First-principles data

compound & space group & case & functional & remark & result \\
\hline
wurtzite aluminum nitride & - & (10$\bar{1}$0) in-plane biaxial strain of -2.4% & PBEsol & - & hole effective mass (harmonic mean over directions) 0.653 m_0; strain-induced change in total energy 15.09 meV per atom; half-trace of the in-plane stress tensor (compression negative) -9.774 GPa \\
MoSnS$_2$Se$_2$ & P$\bar{6}$m2, No. 187 & at p = 6 GPa & PBE+D3(BJ) & - & average volume per atom 18.8 Å^3/atom \\
VReS4 & - & sheet & PBE & - & calculated band gap 1.09 eV \\
BiSi2NbO8 & I-4m2 & +0.75% uniaxial strain along [001] & PBE & - & lattice parameter a 6.862 angstrom; c 6.055 angstrom; density ρ 5.662 g/cm³; average nearest-neighbor distance 1.749 angstrom; shortest O–X distance (X in the first shell) 1.641 angstrom; distance from oxygen to the furthest atom in its first coordination sphere 1.664 angstrom \\
NiCu$_2$Al & Cmmm, No. 65 & (010) in-plane biaxial strain of -3% & PET-OMat-S (machine-learned potential) & - & average volume per atom 12.0 Å^3/atom \\
In2PAs & Pmn21 & - & r2SCAN & - & average volume per atom 27.1 Å^3/atom \\
silica (SiO$_2$) & P6$_2$22, No. 180 & - & PBE & doubtful & hole effective mass (harmonic mean over directions) 2.841 m_0 \\
Mg$_2$SnBr$_6$ & - & ultrathin sheet & LDA+U & - & VBM depth below vacuum 6.67 eV \\
TiSSe & - & ultrathin sheet & PBE & - & formation energy from the elements -1.08 eV atom⁻¹ \\
PbVO$_2$Se & P4/mmm, No. 123 & same cell size and shape as PbZrO$_2$Se & PBE & - & calculated band gap 0.00 eV \\
MoSeTe & - & ultrathin sheet, uniaxially strained by +3% along a shortest lattice vector & PBEsol & - & strain-induced change in total energy 8.205 meV per atom; uniaxial stress (tension positive) 2.605 N/m \\
Pb$_4$Al$_2$TaNbO$_{12}$ & I4/mmm, No. 139 & same cell size and shape as Ba$_4$Al$_2$TaNbO$_{12}$ & HSE06@PBE & - & calculated band gap 2.97 eV \\